First-principles data

Calculations on the band of the twist of CH2 bonded to C and N (the lower in wavenumber of 2 such; one mode per cell) at the reacting site after the step O-H* + SiMe3(NEt2) → O-SiMe2(NEt2)* + CH4 on amorphous SiO<sub>2</sub> with a surface OH density of 4.1 nm⁻² (supercell cross-section 1.5 nm²) with PBEsol (remark: not checked against measurements; one small patch, and a learned potential made the glass; the product may have lower forms; rough, from few k-points) yield an infrared intensity (per cell, summed over both in-plane directions) of 10 km/mol.

Calculations on the band of the bend of GeH bonded to three Si (2 modes per cell) at the reacting site after the step SnH4(g) → SnH3* + H* (at neighbouring atoms of two dimers in one row (bare Ge and bare Ge)) on clean Si(001)-2×1 (2.4 nm² cell) with PBEsol (remark: not checked against measurements; the product may have lower forms) yield an infrared intensity (per cell, field normal to the surface) of 0.3 km/mol.

With PBEsol, we obtain for the band of the umbrella of CH3 bonded to Ga (one mode per cell) at the reacting site before the step AlMe2* → AlMe* + Me* (earlier: AlMe3 monomer dissociates at its bond to Me) on bare surface of amorphous InGaZnO<sub>4</sub> (supercell cross-section 1.2 nm²) (remark: not checked against measurements; one small patch, and a learned potential made the glass; rough, from few k-points) an infrared intensity (per cell, summed over both in-plane directions) of 0.0 km/mol.

Calculations on the band of the antisymmetric C-H stretch of CH3 bonded to N (the lower in wavenumber of 2 such; 4 modes per cell) at the reacting site after the step Ti(NMe2)4 → Ti(NMe2)3* + NMe2* on Ru(0001), with a quarter layer of O in hcp hollows (2×2) (1.0 nm² cell) with PBEsol (remark: not checked against measurements; the product may have lower forms) yield an infrared intensity (per cell, field normal to the surface) of 41 km/mol.